vdW-DF3-opt2 gives WPt2 (space group Immm) a DOS near EF (about ±0.4 eV) of 0.513 states/eV per atom.

HSE gives Na substituting for Hf in rock-salt HfC (space group Fm-3m) (1 in 16) a substitution energy E_sub of 8.17 eV.

EAM (force field) predicts that intermetallic AgAl7 (space group R-3m, No. 166) has a Hill shear modulus of 27.18 GPa, a Young's modulus (Voigt–Reuss–Hill average) of 73.59 GPa, a C11 of 123.1 GPa, a C12 of 66.78 GPa, a C13 of 63.02 GPa and a C33 of 123.6 GPa.

TM gives intermetallic Rh2NiAl4 (space group R-3m, No. 166) (remark: doubtful: it includes the strain energy of another functional's geometry) an E_form of -0.75 eV atom⁻¹.

r²SCAN+SOC predicts that intermetallic In3Ag5 (space group Amm2, No. 38) (remark: doubtful: it includes the strain energy of another functional's geometry) has an E_form of -0.04 eV atom⁻¹.

HISS gives the (11-20) surface of YNi4Ga2Al (space group R-3m) (4.0 Å film) a vacuum work function of 4.28 eV.

GGA-PBEsol gives Hf4TaN4 (space group I4/m) an E_form of -1.63 eV atom⁻¹.

r²SCAN+D4 predicts that the (010) face of lanthanum copper selenide La6CuSe5 (space group C2/m, No. 12) (t_film = 19.1 Å) has a calculated VBM–CBM gap of 0.00 eV.

HSE12 predicts that a thin (0001)-oriented layer of intermetallic TaNi3 (~13 Å thick) has a DOS near EF (about ±0.2 eV) of 0.273 states/eV per atom.

HSE gives In substituting for B (next to 1 As and 3 P) in Al3B3P4As2 (space group Cm) (1 in 6) a calculated maximum bandgap in the neighbourhood of the Fermi energy of 0.990 eV and a calculated ε(lowest unoccupied) − ε(highest occupied) of 0.990 eV.

mBEEF gives neutral Ta(Ir) in intermetallic TaIrCu4 (space group F-43m, No. 216) (24-atom supercell) a DOS near EF (about ±0.4 eV) of 0.617 states/eV per atom.

r²SCAN gives the (001) face of potassium sodium thorium oxide K2Na2ThO4 (space group C2/m, No. 12) (t_film = 7.1 Å) an electron affinity (EA) of 0.79 eV.